r²SCAN+rVV10 run on PdS2(001) [Pbca]/CsCl(110) [Pm-3m] finished: ideal work of separation = 0.278 J/m2, minimum interfacial distance = 3.45 angstrom, interface dipole potential step ΔV = 0.429 eV
r²SCAN+rVV10 run on PbTi3O7(100) [P2_1/m]/Ta3N5(001) [Cmcm] finished: ideal work of separation = 1.60 J/m2, minimum interfacial distance = 2.03 angstrom, interface dipole potential step ΔV = -1.64 eV